Simulation summary

alpha-Al2O3 [R-3c], As on Al's site, net spin 1 μB at charge -3 and 0 μB at charge -4, in a metastable form at charge -4
functional: HISS
remark: one charge is never the lowest (negative U); an unsure charge correction; such values missed their lab check
reorganisation energy λ for q = -3, starting at the q = -4 equilibrium geometry: 1.88 eV
Huang–Rhys factor S for relaxation in charge state -3 from the geometry of charge state -4: 45
effective phonon energy ħΩ in charge state -3, along the -3/-4 configuration coordinate: 36 meV
reorganisation energy λ for q = -4, starting at the q = -3 equilibrium geometry: 1.99 eV
Huang–Rhys factor S for relaxation in charge state -4 from the geometry of charge state -3: 43
effective phonon energy ħΩ in charge state -4, along the -3/-4 configuration coordinate: 41 meV

reaction Al(CH3)2Cl* → Al(CH3)Cl* + CH3* on Al/Ni-terminated NiAl(110) precovered with 3.0 (EtCp) per nm², 1.64 nm² surface supercell
functional: harmonic transition-state theory on RPBE//rev-vdW-DF2
remark: may be too fast, as any rise to the separated fragments isn't counted
base-10 logarithm of the reaction probability per incident gas molecule at 300 °C, if not blocked by the layer: -21.2

N in a subsurface interstitial site below the Si-terminated (021) surface of C49-TiSi2, axes a < c < b, the most weakly bound atom of an adsorbed layer of 9.8 N atoms/nm² (8 per cell), with the others left on the surface, most stable site 2.37 to 4.73 Å deep
functional: RPBE on rescaled rev-vdW-DF2 geometries
remark: the same calculation in rev-vdW-DF2 missed its lab check on pure metals; the real surface would probably be partly covered by its own adatoms; the layer reconstructs the surface, and other reconstructions may be lower; reference state: metastable, as a structure with one of the layer's atoms under the surface lies lower
relative energy (on-surface nitrogen taken as zero): 1.55 eV

RuF5* → RuF4* + F* step on Al-terminated RuAl(100) at a CH3CH(CH2)CH3 precoverage of 2.8 nm⁻², 1.07 nm² surface supercell
functional: harmonic transition-state theory on RPBE//rev-vdW-DF2
remark: any barrier to entering the layer is left out; may be too fast, as any rise to the separated fragments isn't counted
base-10 logarithm of the reaction probability per incident gas molecule at 300 °C, if not blocked by the layer: 0.0

aqueous oxidation of the Si-H bond of SiH2(NH2)-H (a cluster model of hydrogen-rich nitride or polysilazane) by peracetic acid, 3 extra explicit H2O, [etchant] = 1 M, multistep oxidation pathway
functional: DLPNO-CCSD(T)/CBS//B3LYP-D4 plus ωB97M-V/SMD solvation
remark: this method missed its lab check; the change with temperature is unreliable; probably overstates the barrier, as another protonated group would leave first
log10 of the pseudo-first-order Eyring rate constant per bond in s⁻¹ at 80 °C and 1 mol/L etchant: 4.1

Ce-substituted rutile GeO2 (P42/mnm) ([Ce] = 1.5×10²¹ cm⁻³, 4.17% of Ge sites), neutral dopants in periodic images, cell of undoped host at r2SCAN, D2h, no SOC
functional: TASK on r²SCAN geometries
remark: not checked against measurements; another form is close in energy, and other methods may prefer it; other states lie between the host-like edges
calculated bandgap from the top of the filled bands to the bottom of the empty bands in the doped cell, on the sampled k-mesh: 2.866 eV

Si2H6* → SiH3SiH2* + H* step on Si-terminated CoSi2(111) at a PF3 precoverage of 1.8 nm⁻², 1.12 nm² surface supercell
functional: rev-vdW-DF2
remark: this method missed its lab check on clean surfaces' barriers; an adsorbed state may be short-lived; the barrier may be far too high, as the top wasn't joined to the reactant; no saddle, as the path falls straight to the products
E_max(proposed path) − E(separately adsorbed products): 1.19 eV

TiC [Fm-3m], Os migration by the vacancy mechanism, on Ti's site, paired with a vacancy of Ti
functional: optB86b-vdW on r²SCAN geometries
remark: the same calculation in r2SCAN missed its lab check; a lower path may be missing
Ea for diffusion at constant cv: 5.63 eV

alpha-PdCl2(110), reaction Pd* + Cl* + H2O(g) → Pd(OH)* + HCl(g) at a top Pd atom (originally bonded to 4 Cl), surface unit cell of 1.55 nm²
functional: RPBE//r²SCAN+rVV10
remark: not checked against measurements
reaction energy of the ligand's uptake: 0.69 eV

C [Fd-3m], Bi on C's site, neutral, 1 unpaired electron, 1e20 defects/cm³
functional: PBEsol (partly with r²SCAN force constants) + T-matrix and Boltzmann transport
remark: the same calculation in r2SCAN missed its lab check; leaves out scattering by the defect's spin or reorientation; from a small supercell, whose images affect the defect strongly
average phonon-defect relaxation rate 1/τ at 4 THz, force-constant change only: 1.5 ns⁻¹
average phonon-defect relaxation rate 1/τ at 6 THz, force-constant change only: 12 ns⁻¹
average phonon-defect relaxation rate 1/τ at 8 THz, force-constant change only: 90 ns⁻¹
average phonon-defect relaxation rate 1/τ at 12 THz, force-constant change only: 260 ns⁻¹
average phonon-defect relaxation rate 1/τ at 16 THz, force-constant change only: 140 ns⁻¹
average phonon-defect relaxation rate 1/τ at 24 THz, force-constant change only: 110 ns⁻¹

amorphous phase of In-Ga-Zn-O with 5:1:6 cation stoichiometry, In atom (bonded to 5 O; 3.37 Å from the defect) at interstitial H (charge -1; as H on metal; nearest metals Zn at 1.7 Å, Zn at 1.8 Å, Zn at 2.9 Å, Zn at 2.9 Å and In at 3.1 Å)
functional: r2SCAN
remark: such values missed their lab check, which had only other elements; a learned potential made the glass; usually not the lowest form at this charge; the sign means little, as η is near 1
¹¹⁵In quadrupolar coupling constant C_Q: 189 MHz
asymmetry parameter of the nuclear quadrupole interaction: 0.91

H* on Rh(211) with 5.6 pre-adsorbed Cl* per nm², 1.07 nm² surface supercell
functional: rev-vdW-DF2
shortest H–Rh bond length between adsorbate and surface: 1.73 angstrom

β-Si3N4(0001) with surface densities of 6.0 nm⁻² for NH2 and 6.0 nm⁻² for NH, band of the Si-N stretch of NH2 bonded to Si (mixed with the Si-N stretch of NH2 bonded to Hf and Si; 2 modes per cell) at the reacting site before the step N-HfCl2(NH2)* + NH3 → N-HfCl(NH2)2* + HCl (earlier: HfCl4 binds at N-H and loses Cl as HCl, then NH3 replaces the grafted group's Cl with NH2, releasing HCl), 1.5 nm² supercell
functional: r²SCAN+rVV10
remark: not checked against measurements; less sure, as it couples to atoms that were held
infrared intensity per cell for polarization perpendicular to the surface: 53 km/mol

bare Ta(110) surface, C atom (in C10H8Mg; bonded to 2 C and Mg, and to 3 Ta of the surface; one of 2 alike) of reacted MgCp2 (split into C10H8Mg (on Ta) and 2 × H (on Ta)), coverage = 0.81/nm2
functional: PBEsol ΔSCF on r²SCAN+rVV10 geometries
remark: not checked against measurements; other products may be lower
core-level C 1s binding-energy shift (relative to C bonded to H, 2 C and Mg in gaseous MgCp2, after adding the adsorbate-free surface's work function): -1.29 eV

a 2-atom Mn cluster on monolayer MoTe2, lowest form found, unreacted with the surface
functional: HSE06+D3(BJ)//r²SCAN+rVV10
remark: the same calculation in r2SCAN+rVV10 missed its lab check; an atom lies within the surface; includes the cost of raising sunken adatoms to the surface; rests on an intact structure that is metastable against reacting with the surface; its magnetic state differs between methods; the flat form isn't level
binding energy per atom relative to isolated adatoms (positive = bound): -0.50 eV
binding energy of one atom to the rest of the adsorbed cluster, relative to an isolated adatom (positive if bound): -1.01 eV

(1-100) GaN capped with SiO2, Ga atom (bonded to 2 N at 1.89 to 1.94 Å and 1 Ga at 2.46 Å; 2.8 Å from the defect's centre; 1.9 Å into the GaN from the interface) at an N vacancy with added 2 H (charge +3; 0.3 Å into the amorphous SiO2 from the interface) in a stack
functional: HSE06 ΔSCF
remark: atoms' shifts narrowly missed their lab check; one small model of the interface; atoms move off their sites; the passivant doesn't stay bonded at the defect; a lower structure may be missing
Ga 2p binding energy shift with respect to the same atom without the defect: 0.87 eV

Sr-Si co-doped wurtzite GaN with 4.17% Sr and 4.17% Si on the cation sites, zero pressure, single Ga44Sr2Si2N48 SQS realization, uniform (no nucleation or domain walls) switching through the layered hexagonal structure
functional: r2SCAN
remark: the same calculation in r2SCAN+rVV10 missed its lab check; real films switch at far lower fields
intrinsic switching field from the maximum slope of the energy path, forward: 42.9 MV/cm
intrinsic coercive field from max. dE/dP along the path, backward switching: 43.7 MV/cm

lone Sb adatom on stepped Al(111) at the B step (triangular microfacet)
functional: transition-state theory on r²SCAN+rVV10
remark: this method missed its lab check on barriers
k_hop,down per path (T = 25 °C): 42000 s⁻¹
k_hop,down per path (T = 100 °C): 1.4e+06 s⁻¹
k_hop,down per path (T = 250 °C): 8.1e+07 s⁻¹
k_hop,down per path (T = 400 °C): 7.6e+08 s⁻¹

O vacancy near the interface of an Al2O3 and SiO2 bilayer on Si(001), Al2O3 outermost, 0.9 Å into the amorphous SiO2 from interface 4, the lower (001) face of Si against SiO2, at a site bonded to 2 Si, Fermi level at the VBM of Si, against O2 molecules
functional: HISS
remark: one site in one model; includes a wider rearrangement of the stack; not converged with the cell's size; not checked against measurements
defect formation energy E_f for q = +1: 7.13 eV

bare rutile TiO2(110), ordered monolayer of the phosphonic acid C4H11O3P (R-PO(OH)2 → RPO3H* + H*, R = butyl, H* on a surface anion)
functional: r²SCAN+rVV10 on rev-vdW-DF2 geometries
remark: not checked against measurements; sensitive to the slab's thickness; a small difference, which magnifies errors; at one density or more, not every molecule is bonded to the surface; at one density or more, protons moved, so the layer isn't quite the equation's product
ΔE_rxn per additional molecule for a coverage change from 3.49 to 5.23 nm⁻² (exothermic if negative): -1.3 eV

cleavage of CHOH* into HCO* + H* on a D0₂₃ ZrAl3(110) slab terminated by Al
functional: r²SCAN+rVV10//rev-vdW-DF2
remark: the same calculation in rev-vdW-DF2 missed its lab check
activation energy from the adsorbed reactant: 0.66 eV

Si(100)(2×1)-Cl, one Cl atop each dimer atom, etch step (*O)(*Si)(*SiCl)SiCl + Cl(g) → Si-Cl-Si, with the radical bridging the two atoms whose bond has parted (Cl• breaking the Si-Si dimer bond; O inserted in one of its back bonds), surface unit cell of 1.18 nm²
functional: r²SCAN+rVV10
remark: not checked against measurements; its electronic state is in doubt; without the halogen atom's spin-orbit coupling
reaction energy from the separated reactants to the product: -1.58 eV

Ru(10-11) with subsurface interstitial O, 1.5 O/nm², most stable site at depth ≤ 2.15 Å
functional: r²SCAN+rVV10 on rescaled rev-vdW-DF2 geometries
remark: the same calculation in rev-vdW-DF2 missed its lab check on pure metals
absorption energy (O referenced to gas-phase H2O − H2, negative = exothermic): 2.47 eV
relative energy (on-surface oxygen taken as zero): 3.16 eV

indium gallium oxide (amorphous, 2 In per 1 Ga), O atom (bonded to 2 In and 1 Ga; 2.50 Å from the defect) at an O vacancy (charge +2; the missing O was bonded to 4 In; nearest metals In at 2.2 Å, In at 2.3 Å, In at 2.3 Å, In at 2.5 Å and In at 3.6 Å)
functional: r2SCAN
remark: such values missed their lab check; a learned potential made the glass
¹⁷O quadrupolar coupling constant C_Q: 4.66 MHz
asymmetry parameter of the nuclear quadrupole interaction: 0.63